First-principles data

compound; space group; functional; Eg^dir − Eg (DD-r2SCANH) [eV]
ordered As₂Se₁.₅S₁.₅; Pmc2₁, orthorhombic; DD-r2SCANH with spin-orbit coupling; 0.09
Ga3SiCN3; Pm; DD-r2SCANH with spin-orbit coupling; 0.00
Ga4 O9 Sr3; P-1, triclinic; DD-r2SCANH with spin-orbit coupling; 0.05
Cl4 Rb2 Se1; I4/mmm, tetragonal; DD-r2SCANH with spin-orbit coupling; 0.05
O2 Pb1 Sr1; P2₁/m, monoclinic; DD-r2SCANH with spin-orbit coupling; 0.17
Bi2SnS4; R-3m; DD-r2SCANH with spin-orbit coupling; 0.18
Ca2 Ge2 Mg1 O7; P-42₁m, tetragonal; DD-r2SCANH with spin-orbit coupling; 0.10
Cu3 S3 Sb1; P2₁2₁2₁, orthorhombic; DD-r2SCANH with spin-orbit coupling; 0.18
LiNO2·H2O; P21/c; DD-r2SCANH; 0.03
As1 Cd1 P1 Si1; I2₁2₁2₁, orthorhombic; DD-r2SCANH with spin-orbit coupling; 0.00
orthorhombic copper cadmium germanium sulfide; -; DD-r2SCANH with spin-orbit coupling; 0.00
Be2 Cu1 Ga1 Te4; I-42m, tetragonal; DD-r2SCANH with spin-orbit coupling; 0.69
In2 S2 Se1; I4₁md, tetragonal; DD-r2SCANH with spin-orbit coupling; 0.00
As3 Be2 Ge2 P1; C2, monoclinic; DD-r2SCANH with spin-orbit coupling; 0.44
Ag3 Cl6 Sc1; R-3, rhombohedral; DD-r2SCANH with spin-orbit coupling; 0.08
uzonite (tetraarsenic pentasulfide); -; DD-r2SCANH with spin-orbit coupling; 0.25
Ag2ZnGeSeS3; Cm; DD-r2SCANH with spin-orbit coupling; 0.00
Cu2MgGeSe4; I-42m; DD-r2SCANH with spin-orbit coupling; 0.00
NaSrP; P-62m; DD-r2SCANH with spin-orbit coupling; 0.00
Ca1 Cd1 Hf2 O6; R3, rhombohedral; DD-r2SCANH with spin-orbit coupling; 0.11
AgIn2AsSe2; Cc; DD-r2SCANH with spin-orbit coupling; 0.03
Al1 Mg1 O4 Sc1; R3m, rhombohedral; DD-r2SCANH; 0.00
PbSb2O6-type calcium metaantimonate; P-31m, trigonal; DD-r2SCANH with spin-orbit coupling; 0.30
Cs2AgNbS4; Fddd; DD-r2SCANH with spin-orbit coupling; 0.09
orthorhombic ZnSiN2; Pna21; DD-r2SCANH with spin-orbit coupling; 0.30
barium digermanate; Cmce, orthorhombic; DD-r2SCANH with spin-orbit coupling; 0.00
O9 Sr4 Ta2; P-3c1, trigonal; DD-r2SCANH with spin-orbit coupling; 0.00
Ag2 Si1 Te4 Zn1; I-4, tetragonal; DD-r2SCANH with spin-orbit coupling; 0.00
ordered CdSe₀.₂₅S₀.₇₅; P-43m, cubic; DD-r2SCANH with spin-orbit coupling; 0.00
CdZn4S5; P3m1; DD-r2SCANH with spin-orbit coupling; 0.00
K3NaSn3Se8; P4/nbm; DD-r2SCANH with spin-orbit coupling; 0.00
Ge1 Hf1 Se3; Pnma, orthorhombic; DD-r2SCANH with spin-orbit coupling; 0.01